HSE06 predicts that a pair made of a vacancy on the La sublattice and a Si substitutional on Al in rhombohedral lanthanum aluminate (R-3c, No. 167) (lowest-energy configuration for each charge state) (remark: rough, as the host's stress is far from linear; it may have changed its form; not checked against measurements) has a formation enthalpy change of the defect in charge state -2 with -2% equibiaxial strain in the (001) plane, Fermi energy at the valence-band edge of -392 meV.